Formula  System  Functional  Remark  Isotropic hf interaction constant a of ⁶⁹Ga [MHz]  Ga-69 dipolar hyperfine constant A_dip (A∥ = A_iso + 2A_dip) [MHz]
GaN  Ga antisite on the N site, charge -1, spin 1/2, about Cs symmetry, nucleus: Ga with 3 N at 1.93 to 1.96 Å and 1 Ga at 2.26 Å, 2.26 Å from the atom with the most spin  PBEsol on HSE06 geometries  the isotropic part lacks core polarization  548  51.1